Simulation summary

With DFT-PBEsol, we obtain for the (100) face of ScSiZr (P4/nmm) (16.0 Å thick) a work function of 3.45 eV.

Calculations on the (100) face of BaBi2Mn2 (I4/mmm) (6.8 Å thick) with HSE12 (remark: not the ground state; doubtful) yield a work function of 3.27 eV.

Calculations on the (10-10) face of Hf2MgPt4Zn (R-3m) (5.2 Å thick) with hybrid DFT (HSE06) yield a work function of 4.11 eV.

With BEEF-vdW, we obtain for the (101) face of Ga3Nb4V (I4/mcm) (11.1 Å thick) a work function of 4.15 eV.